Ga₄Mg₇Ca₃ (C2/m) by r2SCAN => formation energy -0.30 eV atom⁻¹
Al₂Pd₁₃ (P1̄) by r2SCAN => D(EF) 1.06 per eV per atom
Pd₂AcBaP₂ (P3̄m1) by r2SCAN => ε″ (interband, 0.5 eV) 17, ε″ (interband, 0.75 eV) 14, ε″ (interband, 1 eV) 11, ε″ (interband, 1.25 eV) 4.5, ε″ (interband, 1.5 eV) 5.7, ε″ (interband, 2 eV) 13
InIrRuY₂ (Imm2) by r2SCAN => D(EF) 0.49 per eV per atom
Y₆C₂Se₂S (C2/m) by r2SCAN => average Bader volume of Y 18.4 Å^3, average Bader volume of C 21.7 Å^3, average Bader volume of Se 31.4 Å^3, average Bader volume of S 26.5 Å^3
AlMnV (P3m1) by r2SCAN => formation energy -0.32 eV atom⁻¹
Li3AgPu2Se6 (C2/m) by r2SCAN => magnetic moment 0.00 μB/atom
Ti₅Te (Cmmm) by r2SCAN => D(EF) 0.75 per eV per atom
FeLaCaSbO₆ (P1) by r2SCAN+U => magnitude of the Fe spin magnetic moment with spin-orbit coupling 3.43 μ_B
low-temperature Ag₇PS₆ argyrodite by r2SCAN => CBM effective mass 0.24 m₀
AuSr₂N (R3m) by r2SCAN => CBM effective mass 0.27 m₀
BiAc₃Rb₄S₈ (R3̄m) by r2SCAN shifted to the HSE06 gap+SOC => lowest photon energy with direct absorption coefficient α_dir ≥ 1 μm⁻¹ 2.92 eV, calculated excess of the optical onset over the energy gap 0.02 eV, lowest photon energy with direct absorption coefficient α_dir ≥ 10 μm⁻¹ 2.98 eV, α at 589 nm (direct transitions only) 0.00 per μm, maximum theoretical PV efficiency for a 0.5-micrometer-thick absorber (direct absorption only) 5.6 %